Mg4SnSiO8 [P3m1], -2% uniaxial strain along [1-100] / HSE03 / calculated bandgap 4.53 eV